Simulation summary

Pt4Pd2Y2Si in C2/m by DFT (r2SCAN) (remark: doubtful: the cell and its end members may not have kept one structure) => energy of mixing from Y2Pt6Si and Y2Pd6Si in the R-3m structure -18.53 meV/atom